Crystal, Symmetry, System, Functional, Remark, Result
LiInAs, P-3m1, -, GGA-PBEsol, -, theoretical energy band gap 0.00 eV
CsCl-type RuAl, -, +1.5% biaxial strain in the (110) plane, PET-MAD-S 1.6 (machine-learned potential), without LO-TO splitting, ω_max(Γ) 324 cm^-1
V3CN2, Ima2, -, GGA-PBEsol, -, ρ(300 K) 25.0 μΩ·cm
Ta4WC2N3, P3m1, -, vdW-DF, -, average volume per atom 11.3 Å³ per atom
SbSeCl, C2/m, -, BEEF-vdW, -, average volume per atom 31.3 Å³ per atom
Li2In2Se3Te, C2, -, SCAN, doubtful: it includes the strain energy of another functional's geometry, enthalpy of formation -0.93 eV per atom
Ba2RuRhPb2, P-4m2, -, PET-MAD-S 1.6 (machine-learned potential), -, average volume per atom 29.8 Å³ per atom
PtGeSi, P-62m, -, HSE, doubtful: this method may have relaxed the cell to another structure than the given one, average volume per atom 16.8 Å³ per atom
MgTe, R-3m, -1% uniaxial strain along [11-20], PET-OMat-S+D3(BJ) (machine-learned potential), -, E_strain 0.462 meV per atom; uniaxial normal stress (compression negative) -0.434 GPa
Mg5ZnSe6, Cm, -, GGA-PBEsol, -, bulk modulus B0 50 GPa
Rb5KSOTe, P4mm, -, GGA-PBEsol, doubtful, hole effective mass mh* harmonically averaged over directions 2.266 mₑ
PbZn2HgSe2Te2, Cm, -, B1WC, -, theoretical energy band gap 1.67 eV
InAlN2, Pmc2_1, -2.4% biaxial strain in the (010) plane, r²SCAN, -, average volume per atom 12.4 Å³ per atom
CdPd2Cu, Fm-3m, on the lattice of ZnPd2Cu, PBEsol+SOC, -, mean density of states in a window of roughly ±0.2 eV centred on EF 0.199 states/eV per atom
HfNb2Si2C5, P3m1, -, SevenNet-0 (machine-learned potential), without LO-TO splitting, ω_max(Γ) 794 cm^-1
SrPbCdO2Cl2, Cm, -, SCAN+rVV10, -, enthalpy of formation -1.95 eV per atom